amorphous In-Zn oxide (In:Zn = 5:1) | DFT-HSE06 (remark: a learned potential made the glass) | In-projected weight of the highest occupied molecular orbital (HOMO) 4 % | Zn-projected weight of the highest occupied molecular orbital (HOMO) 8 % | O-projected weight of the highest occupied molecular orbital (HOMO) 87 %
4H-silicon carbide, vacancy on the Si sublattice, 4H polytype, hexagonal (h) Si site, charge +2, no free-carrier scattering, averaged over directions | r2SCAN + T-matrix and Boltzmann transport (remark: this method missed its lab check on dopants that give free carriers; the defect's scattering is probably a little low; the change in the bonds probably reaches beyond the atoms calculated; a lower structure may have been missed; this charge state may not be the stable one; sensitive to a small gap between the defect's levels) | lattice thermal conductivity κ_L (300 K, 1e17 defects/cm³) 427 W/m-K | lattice thermal conductivity (LTC) with 1 × 10^18 defects/cm^3 at T = 300 K 411 W/m-K | lattice thermal conductivity (LTC) with 1 × 10^19 defects/cm^3 at T = 300 K 314 W/m-K | lattice thermal conductivity κ_L (300 K, 1e20 defects/cm³) 140 W/m-K
the gas-phase reaction NiBr2 + SiH4 → NiHBr + SiH3Br | PBE0-D3(BJ) (remark: not checked against measurements) | ΔH_298K for the reaction 77.7 kJ/mol | entropy of reaction at 298 K and 1 bar 33 J/(mol K)
Si0.5Ge0.5(100)-(2×1), with one H on each dimer atom, after replacing 1.6 H per nm² by Cl, reaction H(surface) + HCl(g) → Cl(surface) + H2(g), 1.23 nm² cell | RPBE//r2SCAN+rVV10 (remark: r2SCAN+rVV10 missed its lab check on metals; one random arrangement of the alloy) | mean differential reaction energy over the range from zero to this coverage -0.66 eV | ΔE_r averaged over the coverage interval starting at 0.8 nm⁻² and ending at this coverage -0.66 eV
amorphous ternary oxide containing indium and zinc in a mole ratio of 1 to 2, O atom (bonded to 2 In and 2 Zn at 1.96 to 2.24 Å), defect-free, quenched sample 1 | HSE06 on r2SCAN geometries (remark: such values missed their lab check; a learned potential made the glass) | oxygen-17 quadrupolar coupling C_Q 3.47 MHz
O vacancy near where Al2O3 meets the cation-terminated (001) face of In0.5Ga0.5As, 2.0 Å into the amorphous Al2O3 from interface 1, the upper cation-terminated (001) face of In0.5Ga0.5As against Al2O3, total charge +1, reaction: H in the O vacancy → the vacancy + H on a nearby anion | DFT-r2SCAN (remark: one path at one site in one model; the reactants have a lower arrangement; the products have a lower arrangement; not checked against measurements) | energy difference between final and initial states, E_f − E_i 0.46 eV
Mo(CH2CHCH2)* → Mo* + CH2CHCH2* on the Mo(111) surface | harmonic transition-state theory on r2SCAN+rVV10//rev-vdW-DF2 (remark: the same calculation in rev-vdW-DF2 missed its lab check on barriers) | base-10 logarithm of the forward reaction rate constant in s⁻¹ at 200 °C 5.9 | base-10 logarithm of the forward reaction rate constant in s⁻¹ at 300 °C 7.2 | base-10 logarithm of the forward reaction rate constant in s⁻¹ at 400 °C 8.0 | log10(k_rev/s⁻¹) at 300 °C, per site at unit coverages 9.7
gas-phase oxidative addition Cu(hfac) + SiH4 → CuH(SiH3)(hfac), hfac: hexafluoroacetylacetonate | PBE0-D3(BJ)//ωB97X-D3(BJ) (remark: the same calculation in ωB97M-V missed its lab check on transition metals' reaction enthalpies; a species has a lower, rearranged form; a species is a high-lying triplet, not what would really form) | 298 K reaction enthalpy 181.4 kJ/mol
the gas-phase ion-pair formation e⁻ + Ni(OMe)2 → Ni(OMe)⁻ + OCH3⁺ (rearranged) + e⁻ | B2GP-PLYP-D3(BJ)//ωB97X-D3(BJ) (remark: not checked against measurements; a ground state's spin is unsure) | thermochemical threshold E_th(0 K) 9.81 eV
Pca2₁ ZrO2 with 6.25% Ce on the cation sites, (111) film at 0% biaxial strain, one quasi-random Zr30Ce2O64 cell, uniform polarization reversal with oxygen crossing the cation planes, through Pbcm | DFT-r2SCAN (remark: the same calculation in r2SCAN+rVV10 missed its lab check; real films switch at far lower fields) | intrinsic coercive field from the maximum slope of the switching path, forward 14.3 MV/cm | intrinsic E_c from the steepest slope of the path (backward) 14.3 MV/cm
gaseous Si(O)Me2, name: dimethyloxosilicon | ωB97M-V//ωB97X-D3(BJ) | E(cation//cation) − E(cation//neutral) -0.38 eV
gas-phase dissociative electron attachment e⁻ + AlH2(tBu) → AlH(tBu)⁻ + H | ωB97M-V//ωB97X-D3(BJ) (remark: not checked against measurements) | thermochemical threshold E_th(0 K) 2.45 eV